Calculated properties

| formula | space group | system | lab value | theory | VBM depth below vacuum (semi-local functional) [eV] | semilocal EA [eV] |
|---|---|---|---|---|---|---|
| InO4Sb | P21/c, No. 14 | (011) slab | - | r²SCAN+rVV10 | 8.09 | 6.37 |
| Ga2I3 | P21/c | (110) surface | - | r²SCAN+rVV10 | 5.90 | 3.34 |
| F6InY | Amm2, No. 38 | (111) slab, against: GaAs | - | r²SCAN+rVV10 | 9.99 | 5.01 |
| F16MgNiSb2 | P-1, No. 2 | (001) slab | - | r²SCAN+rVV10 | 11.13 | 9.50 |
| AlB2N3 | P-62m, No. 189 | (0001) slab | - | r²SCAN+rVV10 | 5.25 | 2.14 |
| O7P2Pb | P21, No. 4 | (001) slab | - | r²SCAN+rVV10 | 10.23 | 7.56 |
| TlCuWS4 | I-4 | (100) surface, atoms: as cut | - | r²SCAN+rVV10 | 5.78 | 4.29 |
| CuAlSiSe4 | I-4 | (001) surface | - | r²SCAN+rVV10 | 5.02 | 3.50 |
| MoO3 | Ama2, No. 40 | (010) slab | MoO3 (Pnma): ionisation energy 9.5 eV, electron affinity 6.4 eV | r²SCAN+rVV10 | 8.77 | 6.93 |
| O3W | Pnma, No. 62 | (010) slab | O3W (P21/c): electron affinity 6.4 eV | r²SCAN+rVV10 | 9.01 | 7.32 |
| Hg2InO6Ta | R-3, No. 148 | (10-14) slab | - | r²SCAN+rVV10 | 6.45 | 4.89 |
| F2N2S2Th3 | I-4m2, No. 119 | (100) slab | - | r²SCAN+rVV10 | 4.64 | 3.07 |
| Li3NpO5 | C2/m, No. 12 | (001) slab | - | r²SCAN+rVV10 | 7.58 | 6.45 |
| F5I | I4, No. 79 | (100) slab, against: CdTe | - | r²SCAN+rVV10 | 10.17 | 4.72 |
| BeGaAlTe4 | I-4 | (102) surface, against: TiO2 | - | r²SCAN+rVV10 | 5.49 | 4.22 |
| AsCdS3Tl | Cmce, No. 64 | (001) slab | - | r²SCAN+rVV10 | 4.77 | 2.87 |